We ran a mean-field microkinetic model on optB88-vdW//rev-vdW-DF2 (worse than guessing on published processes) on Ir growth on Ir(111) by thermal ALD with sequential exposures to Ir(hexafluoroacetylacetonate)(CO)2 and (CH3)2NNH2 (doses: 10 Pa for 2 s then 100 Pa for 10 s, with 5 s purges, hfac: hexafluoroacetylacetonate) (remark: this model missed its lab check; the model has no sink for the precursor's carbon, so any that stays limits growth; self-limited growth, with solid C favoured) and found that its net growth per cycle (GPC) of Ir at 300 °C is 1.7 atoms/nm² and its net growth per cycle (GPC) of Ir at 400 °C is 0.41 atoms/nm².